WO2F2(100) surface [Pmc21] / r2SCAN+rVV10 / specific surface energy: 0.03 J m⁻²
CdHfO3 (cadmium hafnium oxide) [Pnma], (100) face / r2SCAN / specific surface energy: 1.33 J m⁻²
Lu2MgTe4 (lutetium magnesium telluride) [Fd-3m], (310) face / r2SCAN+rVV10 / specific surface energy: 0.65 J m⁻²
HoAu3(NO2)4(NO3)16(100) surface [P-1] / r2SCAN+rVV10 / specific surface energy: 0.30 J m⁻²
LaCrTeO6(10-13) surface [P-31c] / r2SCAN+U (remark: may be polar) / specific surface energy: 1.26 J m⁻²
Hf-Nb-Mn-Al compound Hf2NbMn8Al [P3m1], (01-12) face / r2SCAN / specific surface energy: 2.13 J m⁻²
Y2CTe(10-12) surface [P63/mmc] / r2SCAN / specific surface energy: 0.95 J m⁻²
Zr5TaN6 (zirconium tantalum nitride) [C2/m], (131) face / r2SCAN / specific surface energy: 1.50 J m⁻²
Au2SnTeS2 [Imm2], (100) surface / r2SCAN+rVV10 / specific surface energy: 0.26 J m⁻²
Hf-Pd compound HfPd5 [Cmmm], (151) face / r2SCAN+rVV10 / specific surface energy: 2.12 J m⁻²
ordered BeSn0.875Si0.125As1.5P0.5(101) surface [P1] / r2SCAN (remark: may be polar) / specific surface energy: 0.98 J m⁻²
Al2SiTe(211) surface [I-42d] / r2SCAN+rVV10 / specific surface energy: 0.89 J m⁻²
NiAs-type MnAs(10-11) surface / r2SCAN / specific surface energy: 0.94 J m⁻²
PrMg8Zn4 [I4/mmm], (310) surface / r2SCAN / specific surface energy: 1.00 J m⁻²
Hf-Sn compound Hf5Sn2 [P-3m1], (11-22) face / r2SCAN / specific surface energy: 1.68 J m⁻²
Ti6ZnSb (titanium zinc antimonide) [Pm-3], (110) face / PBEsol / specific surface energy: 2.02 J m⁻²